Simulation summary

We ran r2SCAN+rVV10 on cubic ZrN(100)/γ′-Cu3Al(001) and found that its ideal work of separation is 2.08 J/m², its smallest cross-interface atomic separation is 2.10 angstrom and its contact potential difference (CPD) is -2.60 eV. When a Zn(10-10) contact to MoTe2 monolayer is calculated with r2SCAN+rVV10 with HSE06 band edges (remark: this method failed a lab check: a barrier's change between two contacts, against spectra), the φBn is 0.618 eV and the φBp is 0.758 eV.